DFT results

| Compound | Space group | Method | Plasma frequency ωp [eV] | rms electron group velocity at EF [×10⁵ m/s] | Interconnect figure of merit ρλ [×10⁻¹⁶ Ω m²] | Minimum plasma energy ħω_p [eV] | Drude plasma energy (maximum over directions) [eV] | Figure of merit ρλ along the optimal transport axis [×10⁻¹⁶ Ω m²] |
|---|---|---|---|---|---|---|---|---|
| Y2Pd4InSn3 | No. 115 | r2SCAN meta-GGA | 4.96 | 6.47 | 13.5 | 4.60 | 5.12 | 12.4 |
| ScMgCu10 | No. 47 | r2SCAN meta-GGA | 5.72 | 6.47 | 10.3 | 4.73 | 6.76 | 7.86 |